Calculated properties

Within r²SCAN, SrRuRhSb2 (#119) is found to have a bulk resistivity times mean free path along the axis where the product is largest of 24.4 ×10⁻¹⁶ Ω m².
SrPdSn (#14) was studied in r²SCAN, where its bulk resistivity times mean free path along the axis where the product is largest equals 76.1 ×10⁻¹⁶ Ω m².
Within r²SCAN, TaCoB2 (#62) is found to have a bulk resistivity times mean free path along the axis where the product is largest of 35.2 ×10⁻¹⁶ Ω m².
Within r²SCAN, Nb2V2CoNi (#38) is found to have a bulk resistivity times mean free path along the axis where the product is largest of 44.1 ×10⁻¹⁶ Ω m².
Within r²SCAN, Ca2Cu7Ga3 (P2/m) is found to have a bulk resistivity times mean free path along the axis where the product is largest of 14.8 ×10⁻¹⁶ Ω m².
ScHf4N4 (#87) was studied in r²SCAN, where its bulk resistivity times mean free path along the axis where the product is largest equals 17.6 ×10⁻¹⁶ Ω m².
Within r²SCAN, Sc2Fe3Co (#194) is found to have a bulk resistivity times mean free path along the axis where the product is largest of 26.7 ×10⁻¹⁶ Ω m² and a degree of transport spin polarisation of 66 %.
V4W3Al (#47) was studied in r²SCAN, where its bulk resistivity times mean free path along the axis where the product is largest equals 23.7 ×10⁻¹⁶ Ω m².
Within r²SCAN, Ca2RuPtSn4 (Amm2) is found to have a bulk resistivity times mean free path along the axis where the product is largest of 30.0 ×10⁻¹⁶ Ω m².
CaZn11Si (C2/m) was studied in r²SCAN, where its bulk resistivity times mean free path along the axis where the product is largest equals 19.6 ×10⁻¹⁶ Ω m².
Within r²SCAN, YNpAs2 (P4/mmm) is found to have a bulk resistivity times mean free path along the axis where the product is largest of 85.5 ×10⁻¹⁶ Ω m².
Within r²SCAN, Ba2Ca3Zn2 (Cmmm) is found to have a bulk resistivity times mean free path along the axis where the product is largest of 28.1 ×10⁻¹⁶ Ω m².
Y2Zn3Sn3 (#47) was studied in r²SCAN, where its bulk resistivity times mean free path along the axis where the product is largest equals 16.6 ×10⁻¹⁶ Ω m².
Ni9Ge2S2 (#119) was studied in r²SCAN, where its bulk resistivity times mean free path along the axis where the product is largest equals 52.2 ×10⁻¹⁶ Ω m².
PdTe2 (#58) was studied in r2SCAN+rVV10, where its bulk resistivity times mean free path along the axis where the product is largest equals 23.7 ×10⁻¹⁶ Ω m².
Within r2SCAN+rVV10, Ag3SnTe4 (I-42m) is found to have a bulk resistivity times mean free path along the axis where the product is largest of 31.6 ×10⁻¹⁶ Ω m².